Crystal & Space group & Case & Theory & Formation energy from the elements [eV/atom] \\
\hline
FeO3Rh & No. 148 & - & r²SCAN+U & -1.30 \\
Zn2InPTe2 & Imm2 & - & r²SCAN+rVV10 & -0.47 \\
P2PtSY2 & No. 71 & no spin & r²SCAN+rVV10 & -1.42 \\
OTeZn2 & No. 1 & - & r²SCAN+rVV10 & -1.05 \\
Ba3O9Ti4 & No. 5 & - & r²SCAN+U & -3.14 \\
As2LaLi3 & No. 164 & - & r²SCAN & -1.18 \\
Ca3YTe4 & C2/m & - & r²SCAN & -1.81 \\
BPd6 & No. 12 & no spin & r²SCAN & -0.20 \\
MnTiTe2 & P21/c & - & r²SCAN+rVV10 & -0.63 \\
BiNbO3 & No. 216 & - & r²SCAN+rVV10 & -2.15 \\
MoNTa2 & No. 51 & - & r²SCAN & -0.69 \\
AlLaS5Si & No. 14 & - & r²SCAN+rVV10 & -1.45 \\
CPt4Ta3 & No. 176 & - & r²SCAN & -0.57 \\
Mo3S7 & No. 1 & - & r²SCAN+rVV10 & -0.88 \\
GaO6SbTi & No. 113 & - & r²SCANh & -2.30 \\
CGe2 & No. 21 & - & r²SCAN & 0.11 \\